{"formula": "rhombohedral Cu3TaSeS3", "sg": "R3m, #160", "xc": "GGA-PBEsol", "directional harmonic mean hole mass ⟨1/mh*⟩⁻¹ [m_e]": 0.692, "highest Gamma-point phonon wavenumber of the calculated cell [cm⁻¹]": 409.7, "energy of mixing ΔE_mix (reference states: Cu3TaS4 and Cu3TaSe4, both in space group P-43m) [meV/atom]": -3.006}